Simulation summary

Q: What does a collision-limit estimate on PBE0-D3(BJ) give for the gas-phase reaction SbMe2(OMe) → SbMe2 + OMe (remark: not checked against measurements)?
A: The log10 of an upper bound on the high-pressure rate constant in s⁻¹ (200 °C) is -11.8, the log10 of an upper bound on the high-pressure rate constant in s⁻¹ (300 °C) is -6.6 and the log10 of an upper bound on the high-pressure rate constant in s⁻¹ (400 °C) is -2.9.

Task: estimate the a collision-limit estimate on ωB97M-V//PBE0-D3(BJ) result for the gas-phase reaction BiI3 → BiI2 + I (remark: not checked against measurements).
Answer: log10 of an upper bound on the high-pressure rate constant in s⁻¹ (200 °C) -1.3, log10 of an upper bound on the high-pressure rate constant in s⁻¹ (300 °C) 1.9 and log10 of an upper bound on the high-pressure rate constant in s⁻¹ (400 °C) 4.2